According to HSE06, KSeO2F in #11 (+1.6% uniaxial strain along [100]) has a calculated energy gap of 5.20 eV.
According to PET-OMAD-S+D3(BJ) (machine-learned potential), SrBr2 in #62 has a heat of formation of -2.43 eV atom⁻¹. When SrBr2 (P4/n) is measured, the formation enthalpy is -716 kJ/mol (298 K).